First-principles data

Compound	Symmetry	Theory	Result
Zn4Hf	Imma, No. 74	r²SCAN, with independent particles	film extinction coefficient at 193 nm 2.50; refractive index n of the film at 193 nm 1.02
Ca3Ga3TaSi2O14	P321	r²SCAN with the gap of HSE06, with independent particles	film extinction coefficient at 193 nm 0.19; refractive index n of the film at 193 nm 2.28
double perovskite PtNiLa2O6	-	r²SCAN with the gap of HSE06, with independent particles	film extinction coefficient at 193 nm 0.81; refractive index n of the film at 193 nm 2.32; thickness for OD 3 at 193 nm 129 nm
Al3GaO6	R-3, No. 148	r²SCAN with the gap of HSE06, with independent particles	film extinction coefficient at 193 nm 0.00; refractive index n of the film at 193 nm 1.96
In4Mg7La3	C2/m, No. 12	r²SCAN+rVV10, with independent particles	film extinction coefficient at 193 nm 1.87; refractive index n of the film at 193 nm 0.55; thickness for OD 3 at 193 nm 63 nm
IrGaO4	I41md, No. 109	r²SCAN, with independent particles	film extinction coefficient at 193 nm 1.24; refractive index n of the film at 193 nm 2.41; thickness for OD 3 at 193 nm 83 nm
Ti2MgO4	R3m, No. 160	r²SCAN, with independent particles	film extinction coefficient at 193 nm 0.47; refractive index n of the film at 193 nm 2.58; thickness for OD 3 at 193 nm 216 nm
Ti3CN2	P-3m1, No. 164	r²SCAN, with independent particles	film extinction coefficient at 193 nm 2.09; refractive index n of the film at 193 nm 2.19
NiAs-type vanadium monophosphide	-	r²SCAN, with independent particles	film extinction coefficient at 193 nm 2.17; refractive index n of the film at 193 nm 1.83
Mg2GeSiN4	Pmn21, No. 31	r²SCAN with the gap of HSE06, with independent particles	film extinction coefficient at 193 nm 0.32; refractive index n of the film at 193 nm 2.58
NiThY2	Pnma, No. 62	r²SCAN, with independent particles	film extinction coefficient at 193 nm 1.76; refractive index n of the film at 193 nm 0.94
Sb5Se8	F-43m, No. 216	r²SCAN+rVV10, with independent particles	film extinction coefficient at 193 nm 1.99; refractive index n of the film at 193 nm 0.99
Bi2In5Te	Fmm2, No. 42	r²SCAN, with independent particles	film extinction coefficient at 193 nm 1.94; refractive index n of the film at 193 nm 0.70
Ir3Fe5	P4/mmm, No. 123	r²SCAN, with independent particles	film extinction coefficient at 193 nm 1.94; refractive index n of the film at 193 nm 1.20; thickness for OD 3 at 193 nm 57 nm
Cd2GeSiP4	I-4, No. 82	r²SCAN with the gap of HSE06, with independent particles	film extinction coefficient at 193 nm 2.58; refractive index n of the film at 193 nm 1.89
K2Er2B2TeO10	P21/c	r²SCAN with the gap of HSE06, with independent particles	film extinction coefficient at 193 nm 0.29; refractive index n of the film at 193 nm 1.96